Q: What does TASK give for CoPdAu2Sn4 in C2/m?
A: The theoretical energy band gap is 0.00 eV.

Task: estimate the HSE06 hybrid DFT result for the (11-20) surface plane of La2PtSe in P63/mmc (4.1 Å thick film).
Answer: theoretical energy band gap 0.36 eV

Task: estimate the HSEsol result for Ru5CoAl6 in Cmmm.
Answer: theoretical energy band gap 0.00 eV

Task: estimate the DFT (PBEsol) result for a (010) film of Ag5Sn (roughly 9 Å in thickness, a {110} face of the cubic parent, outermost silver substituted with copper).
Answer: theoretical energy band gap 0.00 eV

Q: What does HSE12s give for TaMo in P4/nmm?
A: The theoretical energy band gap is 0.00 eV.

Task: estimate the HSE12 result for Y2PdGe in Amm2.
Answer: theoretical energy band gap 0.00 eV

Task: estimate the HISS result for NbMo2Rh in Ama2.
Answer: theoretical energy band gap 0.00 eV

Task: estimate the HSE06 hybrid DFT result for the (110) surface of FeCu8 in I4/mmm (10.7 Å film) (remark: not the ground state).
Answer: theoretical energy band gap 0.00 eV

As measured, ZrSiO4 (body-centred tetragonal, I41/amd) has a band gap of 6.5 eV (approximate experimental value).
Q: What does r2SCAN meta-GGA give for ZrSiO4 in Pmn21?
A: The theoretical energy band gap is 3.17 eV.

Task: estimate the HSE06 hybrid DFT result for the (100) surface of AgSn in I4/m (15.9 Å film).
Answer: theoretical energy band gap 0.00 eV

Task: estimate the v2-sregTM result for the (100) surface of SrAu2Al2 in I4/mmm (4.3 Å film).
Answer: theoretical energy band gap 0.00 eV

Task: estimate the r2SCAN meta-GGA result for HfPt3Se8 in C2/m.
Answer: theoretical energy band gap 0.37 eV

Task: estimate the DFT (PBEsol) result for the (11-20) surface plane of Cd2Hg2STe3 in R3m (6.7 Å thick film).
Answer: theoretical energy band gap 0.99 eV

Task: estimate the HSE06 hybrid DFT result for the (101) surface of Rb2PdI6 in I4/m (6.3 Å film).
Answer: theoretical energy band gap 1.32 eV

Q: What does HSE06 hybrid DFT give for the (100) surface plane of TiRuO3 in P21/m (10.4 Å thick film)?
A: The theoretical energy band gap is 0.29 eV.

Q: What does DFT (PBEsol) give for the (110) surface plane of Hf2FeIn in P4/mmm (4.3 Å thick film)?
A: The theoretical energy band gap is 0.00 eV.

Q: What does GAM give for the (110) surface plane of MgTiAuAg in F-43m (4.6 Å thick film)?
A: The theoretical energy band gap is 0.00 eV.

Task: estimate the TM result for the (101) surface plane of AgTlI2 in I4/mcm (11.1 Å thick film).
Answer: theoretical energy band gap 2.21 eV

Q: What does HSE06 hybrid DFT give for the (010) surface plane of Sc5Se4S in Immm (8.0 Å thick film)?
A: The theoretical energy band gap is 0.00 eV.

Task: estimate the HSE06+D3(BJ) result for a sheet of gadolinium tritelluride (GdTe3) in Cmcm (1-layer slab).
Answer: theoretical energy band gap 0.00 eV

Q: What does r2SCAN meta-GGA give for Hf4Pd2Ag3Au3 in I4mm?
A: The theoretical energy band gap is 0.00 eV.

As measured, BaCuSeF (P4/nmm) has a band gap of 3.0 eV (298 K, bulk sample, undoped).
Q: What does HSE06 hybrid DFT give for the (100) surface plane of BaCuSeF in P4/nmm (4.2 Å thick film)?
A: The theoretical energy band gap is 2.00 eV.

Q: What does HISS+SOC give for MgHgAs in P-1?
A: The theoretical energy band gap is 0.00 eV.

Task: estimate the HSE06 hybrid DFT result for the (110) surface plane of Hf4TiN5 in I4/m (10.0 Å thick film).
Answer: theoretical energy band gap 0.00 eV

Q: What does BEEF-vdW give for LaMnTiGe2 in I-4m2 (remark: doubtful)?
A: The theoretical energy band gap is 0.00 eV.

Q: What does HSE12s give for the (11-20) surface plane of SrHSBr in P63mc (9.3 Å thick film)?
A: The theoretical energy band gap is 4.75 eV.

Q: What does DFT-LDA give for the (010) surface of Sc2Te3 in C2/m (6.1 Å film)?
A: The theoretical energy band gap is 0.56 eV.

Q: What does HSE06 hybrid DFT give for InAlBSb3 in Cm?
A: The theoretical energy band gap is 0.21 eV.

Task: estimate the r2SCAN meta-GGA result for the (110) surface plane of Sc3Ru2Ni in P4/mmm (6.7 Å thick film).
Answer: theoretical energy band gap 0.00 eV

Task: estimate the HISS result for a sheet of HPbOI in C2/m (number of layers: 2).
Answer: theoretical energy band gap 3.21 eV

Q: What does r2SCAN meta-GGA give for the (110) surface plane of half-Heusler TiIrAs (10.4 Å thick film) (remark: doubtful: the gap is so narrow that the bands may be crossed or inverted)?
A: The theoretical energy band gap is 0.02 eV.

Task: estimate the r²SCAN+D3(BJ)-ATM result for SrMg5P4 in P-3m1.
Answer: theoretical energy band gap 1.59 eV